Task: estimate the DFT (r2SCAN) result for an In atom (neighbours O at 2.06, 2.08, 2.11 and 2.26 Å; nearest metal In at 2.97 Å; 1.98 Å from the defect) at an O vacancy holding one H (charge 0; as H on metal; the missing O was bonded to 2 In and 2 Zn; nearest metals Zn at 1.9 Å, In at 2.0 Å, In at 2.0 Å, Zn at 2.3 Å and Zn at 3.1 Å) in amorphous In-Ga-Zn-O (In:Ga:Zn = 5:1:6) (remark: not checked against measurements; a learned potential made the glass; it may ionize in a larger cell; this method's Ga and In couplings were 30 to 70% too small in two measured radicals; the isotropic part lacks core polarization; this form is never the stable one in HSE06).
Answer: isotropic ¹¹⁵In hyperfine coupling 301 MHz, principal ¹¹⁵In hyperfine value (smallest in size) 286 MHz, principal ¹¹⁵In hyperfine value (middle in size) 287 MHz and principal ¹¹⁵In hyperfine value (largest in size) 330 MHz

Task: estimate the LAK on r²SCAN geometries result for an In atom (neighbours O at 2.08, 2.08, 2.17, 2.21, 2.22 and 2.48 Å; nearest metal Ga at 3.02 Å; 3.45 Å from the defect) at an O vacancy holding one H (charge 0; as H on metal; the missing O was bonded to 2 In and 1 Ga; nearest metals Ga at 2.0 Å, In at 2.3 Å, In at 2.9 Å, Ga at 3.0 Å and In at 3.5 Å) in reduced-density amorphous InGaZnO₄ (ρ = 5.24 g cm⁻³) (remark: not checked against measurements; a learned potential made the glass; it may ionize in a larger cell; the isotropic part lacks core polarization; this form is never the stable one in HSE06).
Answer: isotropic ¹¹⁵In hyperfine coupling 185 MHz, principal ¹¹⁵In hyperfine value (smallest in size) 182 MHz, principal ¹¹⁵In hyperfine value (middle in size) 182 MHz and principal ¹¹⁵In hyperfine value (largest in size) 190 MHz

Q: What does HSE06 on r²SCAN geometries give for an In atom (neighbours O at 2.19, 2.21, 2.22, 2.24, 2.26 and 2.45 Å; nearest metal Ga at 3.10 Å; 7.64 Å from the defect) at an O vacancy holding one H (charge 0; as H on metal; the missing O was bonded to 4 In; nearest metals In at 2.0 Å, In at 2.3 Å, In at 2.4 Å, Ga at 3.4 Å and Ga at 3.6 Å) in non-crystalline In-Ga oxide of metal composition In:Ga = 1:2 (remark: not checked against measurements; a learned potential made the glass; it may ionize in a larger cell; this method's Ga and In couplings were 30 to 70% too small in two measured radicals; the isotropic part lacks core polarization; this form is never the stable one in HSE06)?
A: The isotropic ¹¹⁵In hyperfine coupling is 235 MHz, the principal ¹¹⁵In hyperfine value (smallest in size) is 234 MHz, the principal ¹¹⁵In hyperfine value (middle in size) is 235 MHz and the principal ¹¹⁵In hyperfine value (largest in size) is 236 MHz.